Formula & Space group & System & Theory & Remark & Result \\
\hline
Si4H8N2S2 & C2/c, #15 & - & r2SCAN+rVV10+SOC & - & hole effective mass (harmonic mean over directions) 4.194 m0 \\
Mg2CuAlTe4 & I-42m & - & PET-OMat-S (machine-learned potential) & - & atomic volume 31.1 Å³/atom \\
Sc3IrO6 & R-3, #148 & - & evGW0@r2SCAN & - & calculated minimum direct band gap 4.214 eV \\
PdInF6 & P-1, #2 & [100] axis strained uniaxially by -1.2% & SevenNet-0 (machine-learned potential) & - & total energy per atom referenced to zero strain 0.135 meV atom⁻¹; uniaxial stress (+ tensile, − compressive) -0.255 GPa \\
1T-Nb2CS2 & P-3m1, #164 & at a pressure of 1 GPa & PBEsol+DMFT & - & largest local d moment surviving at long times in the paramagnet 0.065 μ_B; largest unscreened (instantaneous) d-shell local moment 1.660 μ_B; quasiparticle mass enhancement 1/Z 1.045 \\
Ni3ZnO7 & R-3, #148 & under biaxial strain of +1% in the (0001) plane & r2SCAN meta-GGA & - & atomic volume 10.1 Å³/atom \\
ordered Mg0.5Zn0.5O & C2/m, #12 & - & PBEsol+D3(BJ) & doubtful: it includes the strain energy of another functional's geometry & heat of formation -2.14 eV atom⁻¹ \\
BaGe3S4 & Cmmm & - & r2SCAN meta-GGA & - & hole effective mass (harmonic mean over directions) 0.448 m0; Hill shear modulus 32.50 GPa; Young's modulus E in the Hill approximation 82.38 GPa; VRH Poisson's ratio 0.267; polycrystalline longitudinal elastic wave velocity v_l 4.857 km s⁻¹ \\
YWAs3 & P21/m, #11 & under biaxial strain of -1% in the (001) plane & MVS & - & median photon energy hν for optical transitions 1.438 eV \\
Ba2SrCl6 & P-62m, #189 & - & DFT (PBEsol) & - & heat of formation -2.61 eV atom⁻¹ \\
W3NbS6Te2 & Imm2, #44 & - & r2SCAN+D3(BJ) & - & heat of formation -0.83 eV atom⁻¹ \\
Ba2TcO4 & I4/mmm, #139 & - & r2SCAN meta-GGA & - & atomic volume 15.2 Å³/atom \\
Zr3Ti2Si3 & Cmcm, #63 & under biaxial strain of -0.5% in the (100) plane & r2SCAN meta-GGA & - & unit cell dimension a 3.816 Å; length of lattice vector b 11.24 Å; lattice constant c 13.32 Å; crystallographic density D_x 5.276 g/cm³; nearest-neighbor distance averaged over all atoms 2.598 Å; minimum first-shell coordination distance d_min of Zr 2.792 Å \\
GeSeTe & - & two-dimensional crystal, -1% equibiaxial in-plane strain & r2SCAN meta-GGA & - & electronic DOS in a window of about ±0.2 eV centered on the Fermi energy 0.449 states/eV per atom; total energy per atom referenced to zero strain 2.453 meV atom⁻¹; average in-plane stress σ_2D (+ tensile, − compressive) -0.935 N/m \\
TaGeNi12Ga2 & I4/mmm, #139 & under biaxial strain of -1.5% in the (001) plane & r2SCAN meta-GGA & - & (001) out-of-plane strain 1.994 % \\
Sc2Mn2Ga2C & C2/m & at 10 GPa & DFT (PBEsol) & - & unit cell dimension a 10.18 Å; length of lattice vector b 3.197 Å; lattice constant c 6.800 Å; crystallographic density D_x 6.255 g/cm³; nearest-neighbor distance averaged over all atoms 2.098 Å; minimum first-shell coordination distance d_min of Mn 1.801 Å \\
HgZnSn2Sb4 & Ama2, #40 & - & MACE-MPA-0 (machine-learned potential) & - & v_t (polycrystal) 1.376 km s⁻¹; elastic-constant Debye temperature T_D 142.4 K \\
Au2SiSe3 & Cmc21, #36 & - & HSE06 hybrid DFT & doubtful: it relaxed to a cell whose proportions differ from the given one's by over 8% & calculated bandgap energy 2.56 eV \\
CuCN2 & R-3m, #166 & [0001] axis strained uniaxially by -1.5% & MACE-MPA-0 (machine-learned potential) & - & total energy per atom referenced to zero strain 1.531 meV atom⁻¹; uniaxial stress (+ tensile, − compressive) -3.206 GPa \\
FeNiHf2O6 & R3 & - & DFT (PBEsol) & doubtful & optical extinction coefficient at a wavelength of 589 nm 0.028 \\
MgCd3Se3Te & Amm2, #38 & - & PET-OMat-S (machine-learned potential) & - & heat of formation -0.72 eV atom⁻¹ \\
NaBaTeF & P4/nmm, #129 & - & r2SCAN meta-GGA & doubtful & electron effective mass m* 0.95 m0 \\
FeRh2Ag & P4/mmm, #123 & - & SevenNet-0 (machine-learned potential) & not the ground state; doubtful: it relaxed to a cell whose proportions differ from the given one's by over 8%; without LO-TO splitting & highest-frequency Γ mode without LO–TO splitting 226 cm⁻¹ \\
1T-TaTe2 & P-3m1, #164 & - & DFT-LDA & - & heat of formation -0.32 eV atom⁻¹ \\
W3S2Se2Te2 & P3m1, #156 & P3m1 chemical order, 4% hetero-pairs & r2SCAN+D3(BJ) & - & atomic volume 21.8 Å³/atom \\
LaSc3O6 & Imm2, #44 & under biaxial strain of -1% in the (010) plane & DFT (PBEsol) & - & atomic volume 12.2 Å³/atom \\
Ag2ZrCl6 & R-3, #148 & - & PET-MAD-S 1.6+D3(BJ) (machine-learned potential) & - & heat of formation -1.49 eV atom⁻¹ \\
TiNb2AlC2 & P63/mmc, #194 & - & HSE06 hybrid DFT & - & electronic DOS in a window of about ±0.4 eV centered on the Fermi energy 0.239 states/eV per atom; Hill shear modulus 145.9 GPa; Young's modulus E in the Hill approximation 355.8 GPa; elastic constant C11 403.8 GPa; elastic constant C12 112.0 GPa; elastic constant C13 128.6 GPa \\
rutile-type PdF2 & - & - & PBEsol+DMFT & - & largest local d moment surviving at long times in the paramagnet 1.854 μ_B; largest unscreened (instantaneous) d-shell local moment 1.893 μ_B \\
Rb2FeSe2O6 & R-3m, #166 & with the lattice vectors of K2FeSe2O6 & HSE06 hybrid DFT & - & largest local magnetic moment (spin contribution) 3.685 μ_B \\
LiMgPtPb & F-43m, #216 & - & DFT-LDA & doubtful: it includes the strain energy of another functional's geometry & heat of formation -0.51 eV atom⁻¹ \\
Y2Au2ZnHg2 & P-1, #2 & P-1 chemical order, 75% hetero-pairs & r2SCAN meta-GGA & - & elastic-constant Debye temperature T_D 191.5 K \\